Simulation summary

Formula, System, Theory, Remark, Result
"hydroxylated m-HfO2(-111) (2.3 terminal OH/nm², 2.3 bridging OH/nm²)", "reaction Ru(tmm)(CO)3 → RuC7H6O3* (in which the surface's O-H bond parts; Ru(tmm)(CO)3 = tricarbonyl(trimethylenemethane)ruthenium) at a full inhibitor layer of (dimethylamino)trimethylsilane (bound by SiMe3(NMe2) + H* → SiC3H9* + C2H7N; 3.1 per nm²), less one molecule per cell,, 1.31 nm² cell", rev-vdW-DF2//r²SCAN+rVV10, not checked against measurements; the reference layer relaxed to a lower form, "E_TS relative to the separated reactants 0.61 eV; ΔE‡ (from the adsorbed state) 0.91 eV; ΔE_TS, inhibited minus uninhibited surface, each at its best site 0.60 eV; reaction energy to the adsorbed products, relative to the separated reactants -0.13 eV"
TiN(100) (clean surface), "reaction GaCl3 → GaCl2* + Cl* at a full inhibitor layer of butanethiol (bound by BuSH → C4H9S* + ½ H2; 5.6 per nm²), 1.78 nm² cell", rev-vdW-DF2//r²SCAN+rVV10, "not checked against measurements; from a constrained structure, not a true saddle; the inhibitors move aside, over an unknown barrier; the reference layer relaxed to a lower form; the top may be a constrained point on the way into the layer", "E_TS relative to the separated reactants 1.19 eV; ΔE_TS, inhibited minus uninhibited surface, each at its best site 3.99 eV"
bare W(110), "reaction ZrCl4 → ZrCl3* + Cl* at a full inhibitor layer of aniline (bound by aniline → C6H6N* + ½ H2; 2.7 per nm²), 1.48 nm² cell", rev-vdW-DF2//r²SCAN+rVV10, not checked against measurements, "reaction energy to the adsorbed products, relative to the separated reactants -1.05 eV"
amorphous SiO2 surface bearing 4.1 OH groups per nm², "reaction O-[C3H9Si]* + Ni(dmap)2 → O-Ni(dmap)* + [C3H9Si]dmap (Ni(dmap)2 = bis(1-dimethylamino-2-propoxo)nickel) at a full inhibitor layer of (dimethylamino)trimethylsilane (bound by SiMe3(NMe2) + H* → SiC3H9* + C2H7N; 2.8 per nm²), 1.45 nm² cell, gas at 10 Pa", transition-state theory on rev-vdW-DF2//r²SCAN+rVV10, not checked against measurements; a higher saddle may lie on the way; one patch of a glass that a learned potential made; the slab has a lower form; with estimated vibrations, log10 of the rate constant of the reverse reaction in s⁻¹ at 250 °C 5.8; log10 of the reaction probability at 250 °C -33.2
bare Ru(10-10), "reaction MoCl5 → MoCl4* + Cl* at a full inhibitor layer of (dimethylamino)trimethylsilane (bound by SiMe3(NMe2) → SiC5H14N* + ½ H2; 2.2 per nm²), less one molecule per cell,, 0.92 nm² cell", rev-vdW-DF2//r²SCAN+rVV10, not checked against measurements; its electronic state is in doubt; r2SCAN+rVV10's magnetism here may be an artefact, "E_TS relative to the separated reactants -5.53 eV; ΔE‡ (from the adsorbed state) 0.47 eV; ΔE_TS, inhibited minus uninhibited surface, each at its best site 1.21 eV; reaction energy to the adsorbed products, relative to the separated reactants -6.13 eV"
bare Cu(111), "reaction Ir(MeCp)(chd) → C12H14Ir* + H* (by C-H scission; Ir(MeCp)(chd) = (1,3-cyclohexadiene)(methylcyclopentadienyl)iridium) at a full inhibitor layer of aniline (bound by aniline → C6H6N* + ½ H2; 5.4 per nm²), 1.48 nm² cell, gas at 10 Pa", transition-state theory on rev-vdW-DF2//r²SCAN+rVV10, "not checked against measurements; a surface atom is drawn up, over an unknown barrier; from a constrained structure, not a true saddle; the final products' energy is unknown; with estimated vibrations", "log10 of the net turnover frequency in s⁻¹ at 150 °C, neglecting competing reactions -28.5; log10 of the net turnover frequency in s⁻¹ at 250 °C, neglecting competing reactions -23.2; log10 of the net turnover frequency in s⁻¹ at 350 °C, neglecting competing reactions -19.6"